GAM gives Cu2InSb (Pmc21) (remark: doubtful: it relaxed to a cell whose proportions differ from the given one's by over 8%) a V/N of 19.0 A^3/atom.
PET-OMat-S (machine-learned potential) predicts that MgVCo2 (P4/mmm) (remark: without LO-TO splitting) has a top zone-centre optical mode of 297 cm-1.
r2SCAN predicts that a Ga-on-Pb substitution in PbZrO3 (PZO) (Imma) (sublattice concentration 1/8) (remark: doubtful: differences from other cells or methods may come from unequal k-meshes, smearings or other settings) has a maximum site-projected spin moment of 0.167 Bohr magnetons.
LDA gives the (100) surface of SnGe4Si (I-4m2) (H-passivated thin film, t = 8.2 Å) an E_vac − E_CBM of 3.81 eV.
LDA gives a Li-on-Ta substitution in D022 tantalum trialuminide (sublattice concentration 1/9) (remark: doubtful: it includes the strain energy of another functional's geometry) a substitution energy of 1.19 eV.
MACE-MPA-0 (machine-learned potential) gives an In-on-Pd substitution in WPdNi6 (P4/mmm) (sublattice concentration 1/4) a substitution energy of -0.49 eV.
r2SCAN gives Zr2VTe4 (C2/m) a V/N of 26.7 A^3/atom.
r2SCAN gives a (100) thin film of CaLa2Pd (thickness ≈ 11 Å, indices referred to the ordered cell, Mg substituted for the outermost Ca) a work function Φ of 2.93 eV.
HISS predicts that a Cd-on-vanadium substitution in L12 VPd3 (sublattice concentration 1/8) (remark: doubtful) has a M_tot per cell of 21.32 Bohr magnetons.
LDA predicts that Ga substituting for Ge (4-fold site) in MnCo4Ge6 (I-42m) (1 in 18) (remark: doubtful: it includes the strain energy of another functional's geometry) has a substitution energy of -0.19 eV.
N12-SX predicts that the (110) surface of SnGe2Se2Te (Cmc21) (d_slab = 11.4 Å) has a theoretical direct band gap of 1.618 eV.
SOGGA gives a (001) thin film of TiZnBi (~14 Å slab cut parallel to {001} of the tetragonal parent structure, with As occupying the outermost Bi sites) a theoretical Eg of 0.00 eV.
PET-OMat-S (machine-learned potential) predicts that the (11-20) surface of BaCaNi4Ge2 (P-6m2) (8.1 Å film) has a γ_surf of 1.02 J m⁻².
HSE06 predicts that In5AlAs6 (R3) has a lattice parameter a of 7.367 Å, a lattice constant c of 20.97 Å, a mass per unit volume of 5.312 g/cm3, a nearest-neighbor distance averaged over all atoms of 2.562 Å and a mean bond length at the As site for 4-fold coordination of 2.612 Å.
r2SCAN+SOC predicts that the (110) surface of Ag7Cu3 (P4mm) (d_slab = 4.0 Å) has a theoretical Eg of 0.00 eV.
HSE06 predicts that the (101) surface of Ti3WCo2 (P4/mmm) (11.5 Å film) has a work function Φ of 3.96 eV.
HSE06 gives the (100) surface of Pb2CdSeTe2 (Imm2) (8.7 Å film) an E_vac − E_CBM of 3.98 eV.
LDA (VWN) gives the (101) surface of TiAu4 (I4/m) (16.9 Å film) a mean density of states in a window of roughly ±0.2 eV centred on EF of 0.516 states/eV per atom.
PET-OMat-S+D3(BJ) (machine-learned potential) predicts that In4Ga3As4Sb3 (R3m) has an isotropic shear modulus μ (Hill approximation) of 23.78 GPa, a Hill Young's modulus EH of 61.60 GPa, an elastic stiffness constant C11 of 83.84 GPa, an elastic stiffness constant C12 of 32.66 GPa, an elastic stiffness constant C13 of 30.14 GPa and an elastic stiffness constant C33 of 99.19 GPa.
PBEsol gives CaMn2SnO6 (R3) a maximum site-projected spin moment of 3.759 Bohr magnetons.
HISS gives the (100) surface of RuIn3 (Pnma) (d_slab = 7.3 Å) a mean density of states in a window of roughly ±0.2 eV centred on EF of 0.323 states/eV per atom.
HSE06 predicts that a neutral Pd monovacancy in Pd6AuSn12 (R-3) (38-atom supercell) has a mean density of states in a window of roughly ±0.4 eV centred on EF of 0.407 states/eV per atom.
PBEsol predicts that the (001) surface of Ba4PdAu (C2/c) (d_slab = 9.5 Å) has a mean density of states in a window of roughly ±0.2 eV centred on EF of 0.909 states/eV per atom.
GW (G0W0@r2SCAN) gives a neutral O monovacancy (2-fold site) in SrSnP2O8 (P-3) (36-atom supercell) a theoretical largest energy gap near the Fermi level of 6.626 eV and a theoretical occupied-unoccupied gap of 6.626 eV. In experiments on undoped SrSnP2O8 (phase not stated), the optical gap is 3.76 eV (UV absorption edge, UV-Vis absorption).